We ran MACE-MPA-0 (machine-learned potential) on As substituting for Sb in Sc3Sb2Te (C2/m) (1 in 10) and found that its substitution energy E_sub is -0.80 eV.
When SnMgSr2 (110) (Fm-3m, #225) (8.5 Å film) is calculated with rev-vdW-DF2 (remark: doubtful: it includes the strain energy of another functional's geometry), the specific surface energy is 0.61 J/m2.